Task: estimate the RPBE result for O at the Σ19 symmetric tilt grain boundary of bcc Mo with boundary plane (116) and tilt axis [1$\bar{1}$0] (one solute per 0.61 nm² of boundary area) (remark: the same calculation in r2SCAN missed its lab check).
Answer: solute trapping energy at the most stable trap site relative to an interstitial site in bulk Mo, negative if trapped -2.53 eV